Q: What does r²SCAN+rVV10//rev-vdW-DF2 give for the reaction Co(CO)3(NO)(g) + 2/3 Si3H8(g) → CoSi2(s) + 3 CO(g) + 1/6 H2(g) + NH3(g) + H2O(g) (remark: this method missed its lab check, putting depositions too far uphill)?
A: The E_elec(products) − E_elec(reactants) is -2.59 eV, the ΔG_rxn (200 °C, each gas at 1 bar) is -4.41 eV, the ΔG_rxn (300 °C, each gas at 1 bar) is -4.83 eV and the ΔG_rxn (400 °C, each gas at 1 bar) is -5.24 eV.

Q: What does rev-vdW-DF2 give for the reaction Nb(N(CH3)2)5(g) + 2 SiCl4(g) + 3/2 H2(g) → NbSi2(s) + 5 HCN(g) + 5 CH4(g) + 8 HCl(g) (remark: this method missed its lab check, putting depositions too far uphill)?
A: The E_elec(products) − E_elec(reactants) is 11.36 eV, the ΔG_rxn (200 °C, each gas at 1 bar) is 0.49 eV, the ΔG_rxn (300 °C, each gas at 1 bar) is -1.51 eV and the ΔG_rxn (400 °C, each gas at 1 bar) is -3.50 eV.

Task: estimate the RPBE//rev-vdW-DF2 result for the net ALD reaction Ni(CO)4(g) + 4 SiH3Cl(g) → NiSi2(s) + 6 H2(g) + 4 CO(g) + 2 SiCl2(g) (remark: this method missed its lab check, putting depositions too far uphill).
Answer: E_elec(products) − E_elec(reactants) 4.26 eV, ΔG_rxn (200 °C, each gas at 1 bar) -0.34 eV, ΔG_rxn (300 °C, each gas at 1 bar) -1.19 eV and ΔG_rxn (400 °C, each gas at 1 bar) -2.05 eV

Q: What does optB88-vdW//rev-vdW-DF2 give for the reaction 7/2 RhSi(s) + [RhCl(PF3)2]2(g) → 7/3 Rh2P(s) + 5/6 RhP2(s) + 1/2 SiCl4(g) + 3 SiF4(g) (remark: this method missed its lab check, putting depositions too far uphill)?
A: The E_elec(products) − E_elec(reactants) is -10.87 eV, the ΔG_rxn (200 °C, each gas at 1 bar) is -12.51 eV, the ΔG_rxn (300 °C, each gas at 1 bar) is -12.82 eV and the ΔG_rxn (400 °C, each gas at 1 bar) is -13.12 eV.

Q: What does rev-vdW-DF2 give for the reaction MoF5(g) + 5/2 chd(g) → Mo(s) + 5/2 C6H6(g) + 5 HF(g) (chd: 1,3-cyclohexadiene) (remark: this method missed its lab check, putting depositions too far uphill)?
A: The E_elec(products) − E_elec(reactants) is 0.15 eV, the ΔG_rxn (200 °C, each gas at 1 bar) is -2.32 eV, the ΔG_rxn (300 °C, each gas at 1 bar) is -2.80 eV and the ΔG_rxn (400 °C, each gas at 1 bar) is -3.29 eV.

Q: What does RPBE//rev-vdW-DF2 give for the reaction Ni(Me-amd)2(g) + 2 Al(C2H5)3(g) → Ni(s) + 2 Al(Me-amd)(C2H5)2(g) + C2H4(g) + C2H6(g) (Me-amd: N,N'-dimethylacetamidinate) (remark: this method missed its lab check, putting depositions too far uphill)?
A: The E_elec(products) − E_elec(reactants) is -3.64 eV, the ΔG_rxn (200 °C, each gas at 1 bar) is -4.18 eV, the ΔG_rxn (300 °C, each gas at 1 bar) is -4.30 eV and the ΔG_rxn (400 °C, each gas at 1 bar) is -4.41 eV.

Q: What does r²SCAN+rVV10//rev-vdW-DF2 give for the reaction Rh(CH2CHCH2)(CO)2(g) + Al(CH3)3(g) + 4/3 H2(g) → RhAl(s) + 11/9 CH3CHCH2(g) + 2 CO(g) + 7/3 CH4(g) (remark: this method missed its lab check, putting depositions too far uphill)?
A: The E_elec(products) − E_elec(reactants) is -3.09 eV, the ΔG_rxn (200 °C, each gas at 1 bar) is -4.11 eV, the ΔG_rxn (300 °C, each gas at 1 bar) is -4.35 eV and the ΔG_rxn (400 °C, each gas at 1 bar) is -4.57 eV.

Task: estimate the RPBE//rev-vdW-DF2 result for the reaction Rh(acac)(cod)(g) + 53/4 O2(g) → Rh(s) + 13 CO2(g) + 7 H2(g) + 5/2 H2O(g) (acac: acetylacetonate, cod: 1,5-cyclooctadiene) (remark: this method missed its lab check, putting depositions too far uphill).
Answer: E_elec(products) − E_elec(reactants) -51.98 eV, ΔG_rxn (200 °C, each gas at 1 bar) -57.86 eV, ΔG_rxn (300 °C, each gas at 1 bar) -58.87 eV and ΔG_rxn (400 °C, each gas at 1 bar) -59.91 eV

Task: estimate the r²SCAN+rVV10//rev-vdW-DF2 result for the net ALD reaction TiCl4(g) + 4 SiH3CH3(g) → TiSi2(s) + 4 CH4(g) + 4 H2(g) + 2 SiCl2(g) (remark: this method missed its lab check, putting depositions too far uphill).
Answer: E_elec(products) − E_elec(reactants) 2.15 eV, ΔG_rxn (200 °C, each gas at 1 bar) -0.55 eV, ΔG_rxn (300 °C, each gas at 1 bar) -1.10 eV and ΔG_rxn (400 °C, each gas at 1 bar) -1.65 eV

Q: What does rev-vdW-DF2 give for the reaction ScCp3(g) + 3 Al(C2H5)3(g) → Al3Sc(s) + 3 CpH(g) + 9 C2H4(g) + 3 H2(g) (remark: this method missed its lab check, putting depositions too far uphill)?
A: The E_elec(products) − E_elec(reactants) is 9.37 eV, the ΔG_rxn (200 °C, each gas at 1 bar) is 1.23 eV, the ΔG_rxn (300 °C, each gas at 1 bar) is -0.23 eV and the ΔG_rxn (400 °C, each gas at 1 bar) is -1.66 eV.

Q: What does RPBE//rev-vdW-DF2 give for the reaction Ru(cymene)(tmm)(g) + 4 CH3CH(CH3)OH(g) → Ru(s) + 4 CH3C(CH3)O(g) + 7 C2H4(g) (cymene: p-cymene, tmm: trimethylenemethane) (remark: this method missed its lab check, putting depositions too far uphill)?
A: The E_elec(products) − E_elec(reactants) is 2.95 eV, the ΔG_rxn (200 °C, each gas at 1 bar) is -2.87 eV, the ΔG_rxn (300 °C, each gas at 1 bar) is -3.93 eV and the ΔG_rxn (400 °C, each gas at 1 bar) is -4.99 eV.

Task: estimate the RPBE//rev-vdW-DF2 result for the reaction Ir(CH2CHCHCH2)Cp(g) + 9 HCOOH(g) → Ir(s) + 18 CO(g) + 29/2 H2(g) (remark: this method missed its lab check, putting depositions too far uphill).
Answer: E_elec(products) − E_elec(reactants) 17.49 eV, ΔG_rxn (200 °C, each gas at 1 bar) -1.16 eV, ΔG_rxn (300 °C, each gas at 1 bar) -4.26 eV and ΔG_rxn (400 °C, each gas at 1 bar) -7.39 eV

Task: estimate the optB88-vdW//rev-vdW-DF2 result for the reaction 2 RuCl4(g) + 3 SiHCl3(g) + 7 H2(g) → Ru2Si3(s) + 17 HCl(g) (remark: this method missed its lab check, putting depositions too far uphill).
Answer: E_elec(products) − E_elec(reactants) 1.11 eV, ΔG_rxn (200 °C, each gas at 1 bar) -2.08 eV, ΔG_rxn (300 °C, each gas at 1 bar) -2.75 eV and ΔG_rxn (400 °C, each gas at 1 bar) -3.41 eV

Task: estimate the rev-vdW-DF2 result for the deposition of PtSi(s) from Pt(CH2CHCH2)2(g) and 1/3 Si3H8(g), releasing 2 CH3CHCH2(g) and 1/3 H2(g) (remark: this method missed its lab check, putting depositions too far uphill).
Answer: E_elec(products) − E_elec(reactants) -3.49 eV, ΔG_rxn (200 °C, each gas at 1 bar) -4.11 eV, ΔG_rxn (300 °C, each gas at 1 bar) -4.27 eV and ΔG_rxn (400 °C, each gas at 1 bar) -4.41 eV

Task: estimate the RPBE//rev-vdW-DF2 result for the reaction 7 AlH3(N(CH3)3)(g) + TiCl4(g) → Al3Ti(s) + 4 AlH2Cl(g) + 7 N(CH3)3(g) + 13/2 H2(g) (remark: this method missed its lab check, putting depositions too far uphill).
Answer: E_elec(products) − E_elec(reactants) 0.84 eV, ΔG_rxn (200 °C, each gas at 1 bar) -5.68 eV, ΔG_rxn (300 °C, each gas at 1 bar) -6.92 eV and ΔG_rxn (400 °C, each gas at 1 bar) -8.15 eV

Task: estimate the rev-vdW-DF2 result for the reaction Co(iPr-dad)2(g) + 3/2 Al(CH3)2Cl(g) → CoAl(s) + 1/2 AlCl3(g) + 23/6 CH3CHCH2(g) + 4 HCN(g) + 7/2 CH4(g) (iPr-dad: 1,4-diisopropyl-1,4-diazabutadiene) (remark: this method missed its lab check, putting depositions too far uphill).
Answer: E_elec(products) − E_elec(reactants) 4.74 eV, ΔG_rxn (200 °C, each gas at 1 bar) -2.87 eV, ΔG_rxn (300 °C, each gas at 1 bar) -4.30 eV and ΔG_rxn (400 °C, each gas at 1 bar) -5.71 eV

Task: estimate the rev-vdW-DF2 result for the reaction 3 Rh(C2H4)2Cp(g) + 8 SiH3Cl(g) → Rh3Si4(s) + 3 CpH(g) + 4 SiCl2(g) + 6 C2H4(g) + 21/2 H2(g) (remark: this method missed its lab check, putting depositions too far uphill).
Answer: E_elec(products) − E_elec(reactants) 0.54 eV, ΔG_rxn (200 °C, each gas at 1 bar) -7.99 eV, ΔG_rxn (300 °C, each gas at 1 bar) -9.62 eV and ΔG_rxn (400 °C, each gas at 1 bar) -11.25 eV

Q: What does optB88-vdW//rev-vdW-DF2 give for the reaction CoH(PF3)4(g) + SiCl4(g) + 3/2 H2(g) → CoSi(s) + 4 PF3(g) + 4 HCl(g) (remark: this method missed its lab check, putting depositions too far uphill)?
A: The E_elec(products) − E_elec(reactants) is 4.15 eV, the ΔG_rxn (200 °C, each gas at 1 bar) is 0.46 eV, the ΔG_rxn (300 °C, each gas at 1 bar) is -0.25 eV and the ΔG_rxn (400 °C, each gas at 1 bar) is -0.95 eV.

Q: What does r²SCAN+rVV10//rev-vdW-DF2 give for the reaction Ta(CH3O)5(g) + 4 [AlCl3]2(g) + 7 H2(g) → Al3Ta(s) + 5 Al(CH3O)Cl2(g) + 14 HCl(g) (remark: this method missed its lab check, putting depositions too far uphill)?
A: The E_elec(products) − E_elec(reactants) is 18.79 eV, the ΔG_rxn (200 °C, each gas at 1 bar) is 13.23 eV, the ΔG_rxn (300 °C, each gas at 1 bar) is 12.10 eV and the ΔG_rxn (400 °C, each gas at 1 bar) is 11.00 eV.

Task: estimate the optB88-vdW//rev-vdW-DF2 result for the reaction MoH2Cp2(g) + 2 SiH4(g) → MoSi2(s) + 5 C2H2(g) + 5 H2(g) (remark: this method missed its lab check, putting depositions too far uphill).
Answer: E_elec(products) − E_elec(reactants) 8.99 eV, ΔG_rxn (200 °C, each gas at 1 bar) 3.56 eV, ΔG_rxn (300 °C, each gas at 1 bar) 2.56 eV and ΔG_rxn (400 °C, each gas at 1 bar) 1.53 eV

Task: estimate the r²SCAN+rVV10//rev-vdW-DF2 result for the reaction TiCpCl3(g) + 3/2 [AlCl3]2(g) + 9/2 H2(g) → TiAl(s) + AlCp(g) + AlCl3(g) + 9 HCl(g) (remark: this method missed its lab check, putting depositions too far uphill).
Answer: E_elec(products) − E_elec(reactants) 13.66 eV, ΔG_rxn (200 °C, each gas at 1 bar) 10.65 eV, ΔG_rxn (300 °C, each gas at 1 bar) 10.04 eV and ΔG_rxn (400 °C, each gas at 1 bar) 9.46 eV

Q: What does RPBE//rev-vdW-DF2 give for the reaction 2 Ni(CH2CHCH2)Cp(g) + 1/2 Si2Cl6(g) + 7/2 H2(g) → Ni2Si(s) + 2 CpH(g) + 2 CH3CHCH2(g) + 3 HCl(g) (remark: this method missed its lab check, putting depositions too far uphill)?
A: The E_elec(products) − E_elec(reactants) is -1.73 eV, the ΔG_rxn (200 °C, each gas at 1 bar) is -2.56 eV, the ΔG_rxn (300 °C, each gas at 1 bar) is -2.79 eV and the ΔG_rxn (400 °C, each gas at 1 bar) is -3.01 eV.

Q: What does r²SCAN+rVV10//rev-vdW-DF2 give for the reaction Mo3Si(s) + MoO2Cl2(g) → MoCl2(s) + SiO2(s) + 3 Mo(s) (remark: this method missed its lab check, putting depositions too far uphill)?
A: The E_elec(products) − E_elec(reactants) is -4.18 eV, the ΔG_rxn (200 °C, each gas at 1 bar) is -2.96 eV, the ΔG_rxn (300 °C, each gas at 1 bar) is -2.73 eV and the ΔG_rxn (400 °C, each gas at 1 bar) is -2.50 eV.